{"compound": "Ba2AlAs", "space_group": "Amm2", "system": "(010) surface, 12.7 Å film", "method": "DFT-PBEsol", "density of states N(E) averaged over approximately E_F ± 0.2 eV [states/eV per atom]": 0.813}